| Crystal | Space group | Case | Method | Remark | Result |
|---|---|---|---|---|---|
| the gas-phase dissociative ionization e⁻ + ZnEt2(PMe3) → ZnEt2 + PMe3⁺ + 2 e⁻ | - | - | PBE0-D3(BJ)//ωB97X-D3(BJ) | not checked against measurements | thermochemical threshold E_th(0 K) 7.98 eV |
| product complex of the gas-phase reaction HfCpCl3 + Si(OCH3)(OSiH3)3 → Hf(OSi(OSiH3)3)Cl3 + cyclo[CH(CH3)CHCHCHCH] | - | singlet; second reactant: a molecular model of a methoxy group; surface modeled: silica | PW6B95-D3(BJ)//ωB97X-D3(BJ) | not checked against measurements | relative enthalpy at 298 K (vs. separated reactants) -86.2 kJ mol⁻¹ |
| amorphous MoO3 with 4.1 OH/nm² (model of the native oxide on Mo) | - | reaction C3H9Si* + H2 → C3H10Si + H* at a full inhibitor layer of (dimethylamino)trimethylsilane (bound by SiMe3(NMe2) + H* → SiC3H9* + C2H7N; 2.7 per nm²), 1.46 nm² cell | r2SCAN+rVV10 | one patch of a glass that a learned potential made | Si–H separation at the saddle point for the bond that forms 1.79 Å; H–O separation at the saddle point for the bond that forms 1.09 Å; transition-state distance of the cleaved H-H bond 1.16 Å; Si–O separation at the saddle point for the bond that breaks 1.97 Å; lower bound for the imaginary normal-mode frequency of the first-order saddle point 624 cm⁻¹ |
| CCCCC surface species on a CoSi2(111) slab with silicon termination | - | - | rev-vdW-DF2 | the surface itself rearranges | nearest surface Si distance from adsorbate C 1.81 Å; nearest surface Co distance from adsorbate C 1.92 Å; maximum C-C bond length within the adsorbate 1.49 Å |
| gaseous Mo(NtBu)2(NH2)2⁺ | - | doublet, cation of: diamidobis(tert-butylimido)molybdenum | ωB97X-D3(BJ) | - | zero-point energy 8.298 eV |
| gas-phase reaction MoO2Cl2⁻ → MoO2Cl⁻ + Cl | - | - | ωB97M-V//ωB97X-D3(BJ) | not checked against measurements; a ground state's spin is unsure | E_diss at 0 K 4.32 eV |
| tetragonal Al3Ti | I4/mmm | interstitial F, D022 structure | LAK + defect scattering theory | not checked against measurements | direction-averaged residual resistivity per atomic percent in the dilute limit 17.9 μΩ cm per at.% |
| gas-phase dissociative electron attachment e⁻ + IrCp2 → IrCp + Cp⁻ | - | - | PBE0-D3(BJ)//ωB97X-D3(BJ) | not checked against measurements | thermochemical threshold E_th(0 K) 2.83 eV |
| the gas-phase dissociative electron attachment e⁻ + tBuCl → tBu + Cl⁻ | - | parent molecule: tert-butyl chloride | ωB97M-V//ωB97X-D3(BJ) | not checked against measurements | thermochemical threshold E_th(0 K) 0.02 eV |
| (3-aminopropyl)triethoxysilane adsorbed on amorphous Si2N2O with 1.7 NH2, 3.4 OH and 3.4 NH per nm² | - | coverage 0.85 per nm², intact | HSE06-D3//r2SCAN+rVV10 | not checked against measurements; one small patch, and a learned potential made the glass; the surface is metastable, as it has a lower form | binding energy to the surface (negative if bound) -1.56 eV |
| organosilicate glass (SiCOH) with CH3/Si = 2/3 (Si27C18O45H54 model) | - | one H2O molecule, at one cell's lowest site, centred 2.75 Å from the nearest atom of the undisturbed glass, closest contact H to O 2.10 Å, at rest | r2SCAN+rVV10 | the glass is a bond-switching model | 7th highest harmonic frequency of the guest (host atoms fixed) 100 cm⁻¹; 8th highest harmonic frequency of the guest (host atoms fixed) 90 cm⁻¹; 9th highest harmonic frequency of the guest (host atoms fixed) 50 cm⁻¹ |
| gaseous OsO | - | name: osmium monoxide | ωB97M-V//ωB97X-D3(BJ) | not checked against measurements; a ground state's spin is unsure; spin-contaminated; lacks the spin-orbit correction | adiabatic IE 8.88 eV; electron affinity (vertical) 1.51 eV; AEA 2.05 eV |